## amorphous oxide of Ga and Zn in the atomic ratio 1:5, O atom (bonded to 5 Zn; 2.00 Å from the defect) at an O vacancy (charge +2; the missing O was bonded to 4 Zn; nearest metals Zn at 1.9 Å, Zn at 2.0 Å, Zn at 2.3 Å, Zn at 2.4 Å and Ga at 2.9 Å)
HSE06 on r2SCAN geometries results
remark: such values missed their lab check; a learned potential made the glass; the sign means little, as η is near 1
quadrupole coupling C_Q of ¹⁷O: 1.67 MHz

## am-InGaZnO₄, O atom (bonded to 2 In and 1 Ga; 3.58 Å from the defect) at an O vacancy with one H 4.1 Å away (charge -1; as H on metal; the missing O was bonded to 2 Ga and 1 Zn; the metals nearest to the vacant site are In at 2.0 Å, In at 2.1 Å, In at 2.4 Å, Ga at 2.8 Å and Ga at 3.5 Å)
LAK on r2SCAN geometries results
remark: such values missed their lab check; a learned potential made the glass; it may ionize in a larger cell; metals trap two of the electrons, and in HSE06 such forms are almost never as stable as charge +1
quadrupole coupling C_Q of ¹⁷O: 3.99 MHz

## a-In–Ga–Zn–O with cation ratio In:Ga:Zn = 3:1:1, O atom (bonded to 2 In and 1 Ga; 3.52 Å from the defect) at interstitial H (charge -1; as a hydroxyl; nearest metals Zn at 2.3 Å, In at 2.4 Å, In at 2.5 Å, In at 3.0 Å and In at 3.2 Å)
DFT (r2SCAN) results
remark: such values missed their lab check; a learned potential made the glass; it may ionize in a larger cell; metals trap two of the electrons, and in HSE06 such forms are almost never as stable as charge +1
quadrupole coupling C_Q of ¹⁷O: 4.67 MHz
field-gradient asymmetry η: 0.57

## amorphous Ga-Zn oxide (Ga:Zn = 5:1), O atom (of a hydroxyl; neighbours Ga at 1.91 Å (which has 5 O), Ga at 1.91 Å (6 O); H at 0.971 Å; 0.97 Å from the defect) at interstitial H (charge +1; as a hydroxyl; nearest metals Ga at 2.3 Å, Ga at 2.4 Å, Ga at 2.7 Å, Ga at 2.9 Å and Ga at 3.1 Å)
DFT (r2SCAN) results
remark: such values missed their lab check; a learned potential made the glass; the sign means little, as η is near 1
quadrupole coupling C_Q of ¹⁷O: 7.09 MHz
field-gradient asymmetry η: 0.77

## amorphous oxide of Ga and Zn in the atomic ratio 2:1, O atom (bonded to 2 Ga and 1 Zn at 1.82 to 2.05 Å), defect-free quenched configuration #8
DFT (r2SCAN) results
remark: such values missed their lab check; a learned potential made the glass; the sign means little, as η is near 1
quadrupole coupling C_Q of ¹⁷O: 4.88 MHz
field-gradient asymmetry η: 0.91

## amorphous oxide of In and Zn in the atomic ratio 1:3, O atom (bonded to 3 In and 1 Zn; 1.92 Å from the defect) at interstitial H (charge +1; as a hydroxyl; nearest metals Zn at 2.3 Å, In at 2.5 Å, In at 2.5 Å, In at 2.7 Å and In at 2.8 Å)
LAK on r2SCAN geometries results
remark: such values missed their lab check; a learned potential made the glass
quadrupole coupling C_Q of ¹⁷O: 3.40 MHz

## amorphous oxide of In and Zn in the atomic ratio 1:1, O atom (bonded to 3 In and 1 Zn; 3.29 Å from the defect) at interstitial H (charge +1; as a hydroxyl; nearest metals Zn at 2.5 Å, Zn at 2.5 Å, In at 2.6 Å, Zn at 2.9 Å and Zn at 2.9 Å)
LAK on r2SCAN geometries results
remark: such values missed their lab check; a learned potential made the glass
quadrupole coupling C_Q of ¹⁷O: 1.96 MHz

## amorphous oxide of In and Zn in the atomic ratio 2:1, O atom (bonded to 2 In and 2 Zn; 3.79 Å from the defect) at an O vacancy (charge 0; the missing O was bonded to 3 In and 1 Zn; nearest metals Zn at 1.8 Å, In at 1.8 Å, In at 2.5 Å, In at 2.7 Å and Zn at 3.8 Å)
HSE06 on r2SCAN geometries results
remark: such values missed their lab check; a learned potential made the glass
quadrupole coupling C_Q of ¹⁷O: -3.57 MHz

## amorphous In-Ga-Zn oxide (In:Ga:Zn = 1:1:2), O atom (bonded to 4 Zn; 2.87 Å from the defect) at an O vacancy holding two H (charge 0; as two H on metals; the missing O was bonded to 1 In, 1 Ga and 2 Zn; nearest metals In at 2.1 Å, Zn at 2.1 Å, Zn at 2.1 Å, Ga at 2.5 Å and Zn at 3.4 Å)
DFT (r2SCAN) results
remark: such values missed their lab check; a learned potential made the glass
quadrupole coupling C_Q of ¹⁷O: 2.24 MHz
field-gradient asymmetry η: 0.72

## amorphous In-Ga oxide (In:Ga = 1:2), O atom (bonded to 3 In and 1 Ga at 1.92 to 2.38 Å), defect-free, quenched sample 3
DFT (r2SCAN) results
remark: such values missed their lab check; a learned potential made the glass
quadrupole coupling C_Q of ¹⁷O: -1.29 MHz
field-gradient asymmetry η: 0.59

## amorphous In-Ga-Zn oxide (In:Ga:Zn = 10:1:1), O atom (bonded to 1 In, 1 Ga and 1 Zn; to 2 In, 1 Ga and 1 Zn without the defect; 2.29 Å from the defect) at an O vacancy with one H 3.3 Å away (charge -1; as H on metal; the missing O was bonded to 2 Ga and 1 Zn; the metals nearest to the vacant site are Ga at 1.6 Å, In at 2.0 Å, Ga at 2.2 Å, Zn at 3.3 Å and In at 3.7 Å)
DFT (r2SCAN) results
remark: such values missed their lab check; a learned potential made the glass; it may ionize in a larger cell; metals trap two of the electrons, and in HSE06 such forms are almost never as stable as charge +1; includes a lasting rearrangement of the glass
quadrupole coupling C_Q of ¹⁷O: -5.87 MHz
field-gradient asymmetry η: 0.63

## amorphous oxide of In and Zn in the atomic ratio 1:5, O atom (bonded to 4 Zn; 2.52 Å from the defect) at an O vacancy holding two H (charge +2; as one H on metal and a hydroxyl; the missing O was bonded to 4 Zn; nearest metals Zn at 1.7 Å, Zn at 2.0 Å, Zn at 2.2 Å, Zn at 2.6 Å and In at 3.1 Å)
LAK on r2SCAN geometries results
remark: such values missed their lab check; a learned potential made the glass; includes a lasting rearrangement of the glass; the sign means little, as η is near 1
quadrupole coupling C_Q of ¹⁷O: 1.22 MHz

## amorphous Ga-Zn oxide (Ga:Zn = 1:1), O atom (bonded to 1 Ga and 3 Zn at 1.86 to 2.25 Å), defect-free, quenched sample 7
DFT (r2SCAN) results
remark: such values missed their lab check; a learned potential made the glass
quadrupole coupling C_Q of ¹⁷O: 2.31 MHz
field-gradient asymmetry η: 0.53

## a-In–Ga–Zn–O with cation ratio In:Ga:Zn = 4:1:1, O atom (bonded to 2 In and 1 Ga; 3.68 Å from the defect) at an O vacancy holding one H (charge -1; as H on metal; the missing O was bonded to 4 In; nearest metals In at 1.9 Å, In at 1.9 Å, In at 2.2 Å, In at 2.7 Å and In at 3.9 Å)
HSE06 on r2SCAN geometries results
remark: such values missed their lab check; a learned potential made the glass; it may ionize in a larger cell; metals trap two of the electrons, and in HSE06 such forms are almost never as stable as charge +1
quadrupole coupling C_Q of ¹⁷O: 6.11 MHz

## a-In–Ga–Zn–O with cation ratio In:Ga:Zn = 2:3:1, O atom (bonded to 1 In, 1 Ga and 2 Zn; 2.39 Å from the defect) at interstitial H (charge +1; as a hydroxyl; nearest metals Zn at 2.5 Å, In at 2.7 Å, Zn at 2.7 Å, In at 2.8 Å and Ga at 3.1 Å)
HSE06 on r2SCAN geometries results
remark: such values missed their lab check; a learned potential made the glass; includes a lasting rearrangement of the glass
quadrupole coupling C_Q of ¹⁷O: -3.14 MHz

## a-In–Ga–Zn–O with cation ratio In:Ga:Zn = 3:2:1, O atom (bonded to 2 In, 1 Ga and 1 Zn at 1.97 to 2.18 Å), defect-free quenched configuration #5
HSE06 on r2SCAN geometries results
remark: such values missed their lab check; a learned potential made the glass
quadrupole coupling C_Q of ¹⁷O: -2.24 MHz

## a-In–Ga–Zn–O with cation ratio In:Ga:Zn = 1:2:1, O atom (bonded to 1 In and 2 Ga at 1.82 to 2.10 Å) (the 3rd highest in coupling of 3 such), defect-free quenched configuration #5
DFT (r2SCAN) results
remark: such values missed their lab check; a learned potential made the glass
quadrupole coupling C_Q of ¹⁷O: 3.90 MHz
field-gradient asymmetry η: 0.66

## amorphous In-Ga oxide (In:Ga = 2:1), O atom (bonded to 5 In; 2.97 Å from the defect) at interstitial H (charge +1; as a hydroxyl; nearest metals Ga at 2.6 Å, In at 2.7 Å, In at 2.8 Å, In at 2.8 Å and Ga at 3.1 Å)
DFT (r2SCAN) results
remark: such values missed their lab check; a learned potential made the glass
quadrupole coupling C_Q of ¹⁷O: 2.61 MHz
field-gradient asymmetry η: 0.21

## amorphous oxide of In and Ga in the atomic ratio 1:5, O atom (bonded to 1 In and 2 Ga at 1.85 to 2.07 Å), defect-free quenched configuration #6
HSE06 on r2SCAN geometries results
remark: such values missed their lab check; a learned potential made the glass
quadrupole coupling C_Q of ¹⁷O: 6.09 MHz

## a-In–Ga–Zn–O with cation ratio In:Ga:Zn = 1:4:1, O atom (bonded to 3 Ga; 3.49 Å from the defect) at an O vacancy (charge +2; the missing O was bonded to 3 Ga; nearest metals Ga at 2.4 Å, Ga at 2.7 Å, Ga at 2.9 Å, Ga at 3.3 Å and Ga at 3.5 Å)
LAK on r2SCAN geometries results
remark: such values missed their lab check; a learned potential made the glass
quadrupole coupling C_Q of ¹⁷O: 6.01 MHz

## amorphous In-Ga-Zn oxide (In:Ga:Zn = 1:3:2), O atom (bonded to 2 In and 2 Zn; 3.78 Å from the defect) at interstitial H (charge +1; as a hydroxyl; nearest metals Zn at 2.5 Å, Zn at 2.5 Å, In at 2.6 Å, In at 2.7 Å and In at 2.8 Å)
LAK on r2SCAN geometries results
remark: such values missed their lab check; a learned potential made the glass
quadrupole coupling C_Q of ¹⁷O: 3.33 MHz

## a-In–Ga–Zn–O with cation ratio In:Ga:Zn = 2:1:2, O atom (bonded to 2 In, 1 Ga and 1 Zn at 1.87 to 2.38 Å), defect-free quenched configuration #5
DFT (r2SCAN) results
remark: such values missed their lab check; a learned potential made the glass
quadrupole coupling C_Q of ¹⁷O: 3.57 MHz
field-gradient asymmetry η: 0.48

## amorphous oxide of Ga and Zn in the atomic ratio 1:2, O atom (bonded to 1 Ga and 3 Zn at 1.87 to 2.06 Å) (the higher in coupling of 2 such), defect-free quenched configuration #6
DFT (r2SCAN) results
remark: such values missed their lab check; a learned potential made the glass
quadrupole coupling C_Q of ¹⁷O: 3.10 MHz
field-gradient asymmetry η: 0.69

## am-In₂O₃, O atom (bonded to 4 In; 3.19 Å from the defect) at an O vacancy holding one H (charge +1; as H on metal; the missing O was bonded to 4 In; nearest metals In at 2.0 Å, In at 2.1 Å, In at 2.2 Å, In at 2.9 Å and In at 3.5 Å)
HSE06 on r2SCAN geometries results
remark: such values missed their lab check; a learned potential made the glass
quadrupole coupling C_Q of ¹⁷O: 5.71 MHz

## a-In–Ga–Zn–O with cation ratio In:Ga:Zn = 2:1:3, O atom (bonded to 1 In, 2 Ga and 1 Zn at 1.89 to 2.53 Å), defect-free quenched configuration #6
HSE06 on r2SCAN geometries results
remark: such values missed their lab check; a learned potential made the glass
quadrupole coupling C_Q of ¹⁷O: -4.36 MHz

## amorphous oxide of In and Zn in the atomic ratio 1:2, O atom (bonded to 2 In and 2 Zn; 2.71 Å from the defect) at an O vacancy with one H 4.2 Å away (charge -1; as H on metal; the missing O was bonded to 2 In and 2 Zn; the metals nearest to the vacant site are In at 1.6 Å, Zn at 2.0 Å, Zn at 2.5 Å, In at 3.1 Å and Zn at 3.3 Å)
HSE06 on r2SCAN geometries results
remark: such values missed their lab check; a learned potential made the glass; it may ionize in a larger cell; metals trap two of the electrons, and in HSE06 such forms are almost never as stable as charge +1
quadrupole coupling C_Q of ¹⁷O: -0.98 MHz

## am-Ga₂O₃, O atom (bonded to 3 Ga; 3.57 Å from the defect) at an O vacancy (charge +2; the missing O was bonded to 3 Ga; nearest metals Ga at 1.9 Å, Ga at 2.2 Å, Ga at 2.9 Å, Ga at 3.0 Å and Ga at 3.2 Å)
DFT (r2SCAN) results
remark: such values missed their lab check; a learned potential made the glass; includes a lasting rearrangement of the glass
quadrupole coupling C_Q of ¹⁷O: -4.05 MHz
field-gradient asymmetry η: 0.82

## a-In–Ga–Zn–O with cation ratio In:Ga:Zn = 1:1:4, O atom (bonded to 1 In, 1 Ga and 1 Zn; 2.99 Å from the defect) at an O vacancy holding one H (charge +1; as H on metal; the missing O was bonded to 1 In and 2 Zn; nearest metals Zn at 1.7 Å, Zn at 1.7 Å, Zn at 2.8 Å, In at 3.0 Å and In at 3.3 Å)
DFT (r2SCAN) results
remark: such values missed their lab check; a learned potential made the glass; includes a lasting rearrangement of the glass
quadrupole coupling C_Q of ¹⁷O: 3.99 MHz
field-gradient asymmetry η: 0.11

## amorphous oxide of In and Ga in the atomic ratio 1:1, O atom (bonded to 2 In and 1 Ga; 2.55 Å from the defect) at an O vacancy (charge +2; the missing O was bonded to 1 In and 2 Ga; nearest metals In at 2.2 Å, Ga at 2.4 Å, Ga at 2.8 Å, In at 2.9 Å and In at 3.4 Å)
DFT (r2SCAN) results
remark: such values missed their lab check; a learned potential made the glass; includes a lasting rearrangement of the glass
quadrupole coupling C_Q of ¹⁷O: 5.49 MHz
field-gradient asymmetry η: 0.85

## amorphous In-Ga-Zn oxide (In:Ga:Zn = 2:1:1), O atom (bonded to 2 In, 1 Ga and 1 Zn at 1.97 to 2.23 Å), defect-free, quenched sample 8
HSE06 on r2SCAN geometries results
remark: such values missed their lab check; a learned potential made the glass
quadrupole coupling C_Q of ¹⁷O: 1.67 MHz

## amorphous oxide of In and Zn in the atomic ratio 5:1, O atom (bonded to 3 In and 1 Zn at 2.02 to 2.29 Å), defect-free quenched configuration #6
DFT (r2SCAN) results
remark: such values missed their lab check; a learned potential made the glass
quadrupole coupling C_Q of ¹⁷O: 3.54 MHz
field-gradient asymmetry η: 0.01

## amorphous oxide of In and Ga in the atomic ratio 3:1, O atom (bonded to 2 In and 1 Ga; 3.60 Å from the defect) at interstitial H (charge -1; as a hydroxyl; nearest metals Ga at 2.7 Å, Ga at 2.7 Å, In at 2.8 Å, In at 2.8 Å and Ga at 3.2 Å)
LAK on r2SCAN geometries results
remark: such values missed their lab check; a learned potential made the glass; metals trap two of the electrons, and in HSE06 such forms are almost never as stable as charge +1; includes a lasting rearrangement of the glass
quadrupole coupling C_Q of ¹⁷O: 5.40 MHz